When cubic MoBaO3 is calculated with PBEsol, the reflectance at 589 nm is 74.70 %, the refractive index at 589 nm is 0.165, the k at 589 nm is 1.121, the refractive index at 193 nm is 2.272 and the k at 193 nm is 0.664.
When TiSi2-type titanium digermanide is calculated with PBEsol, the reflectance at 589 nm is 51.23 %, the refractive index at 589 nm is 4.087, the k at 589 nm is 2.765, the refractive index at 193 nm is 1.228 and the k at 193 nm is 3.235.
We ran PBEsol on CaCu2ZrS4 (calcium copper zirconium sulfide) [I222] (3 GPa) and found that its reflectance at 589 nm is 33.88 %, its refractive index at 589 nm is 3.416, its k at 589 nm is 1.080, its refractive index at 193 nm is 1.569 and its k at 193 nm is 1.828.
When HgTe [P63/mmc] is calculated with PBEsol, the reflectance at 589 nm is 41.12 %, the refractive index at 589 nm is 3.772, the refractive index at 193 nm is 1.184 and the k at 193 nm is 1.571. In experiments on HgTe (F-43m), the refractive index is 3.7.
We ran r2SCAN on Ta3W2Mo3 intermetallic [Pmmm] (under biaxial strain of +2% in the (001) plane, other dimensions fixed) and found that its reflectance at 589 nm is 53.49 %, its refractive index at 589 nm is 3.360, its k at 589 nm is 3.144, its refractive index at 193 nm is 1.177 and its k at 193 nm is 3.151.
When ordered V3Ge0.5Si0.5 [Pm-3] (6 GPa) is calculated with LDA, the reflectance at 589 nm is 60.23 %, the refractive index at 589 nm is 3.729, the k at 589 nm is 3.891, the refractive index at 193 nm is 1.657 and the k at 193 nm is 2.297.
When Sn5S2SeTe2 [I4mm] is calculated with LAK, the reflectance at 589 nm is 50.77 %, the refractive index at 589 nm is 3.892, the k at 589 nm is 2.773, the refractive index at 193 nm is 0.903 and the k at 193 nm is 1.854.
We ran r2SCAN on TaRu [P4/mmm] and found that its reflectance at 589 nm is 49.38 %, its refractive index at 589 nm is 3.928, its k at 589 nm is 2.599 and its refractive index at 193 nm is 1.487.
We ran PBEsol on Ti4SiC2N3 [R3m] and found that its reflectance at 589 nm is 32.91 %, its refractive index at 589 nm is 2.256, its k at 589 nm is 1.688, its refractive index at 193 nm is 2.329 and its k at 193 nm is 1.879.
When Nb6CoRh intermetallic [Pm-3] is calculated with LDA, the reflectance at 589 nm is 69.51 %, the refractive index at 589 nm is 3.689, the k at 589 nm is 5.139, the refractive index at 193 nm is 1.189 and the k at 193 nm is 2.884.
When HfZrPt2Pd4 [P4/mmm] is calculated with TPSS, the reflectance at 589 nm is 62.71 %, the refractive index at 589 nm is 5.915, the k at 589 nm is 3.954, the refractive index at 193 nm is 1.159 and the k at 193 nm is 2.174.
When ZrPoTe [P63mc] is calculated with r2SCAN+D3(BJ), the reflectance at 589 nm is 26.37 %, the refractive index at 589 nm is 2.277, the k at 589 nm is 1.277, the refractive index at 193 nm is 1.447 and the k at 193 nm is 1.591.
We ran LDA on VMo3 intermetallic [Fm-3m] (5 GPa) and found that its reflectance at 589 nm is 61.98 %, its refractive index at 589 nm is 4.021, its k at 589 nm is 4.134, its refractive index at 193 nm is 0.709 and its k at 193 nm is 3.050.
When ordered Cd0.25Zn0.75O [P-4m2] (under biaxial strain of -0.75% in the (001) plane) is calculated with r2SCAN, the reflectance at 589 nm is 13.24 %, the refractive index at 589 nm is 2.000, the k at 589 nm is 0.470, the refractive index at 193 nm is 1.907 and the k at 193 nm is 0.491.
We ran r2SCAN on Ag3LiNaKP2 [R3m] (remark: doubtful) and found that its reflectance at 589 nm is 39.88 % and its k at 589 nm is 1.519.
We ran revTPSS on Mg2Y3 [P4/mmm] (at 6 GPa) and found that its reflectance at 589 nm is 55.01 %, its k at 589 nm is 3.245 and its k at 193 nm is 1.708.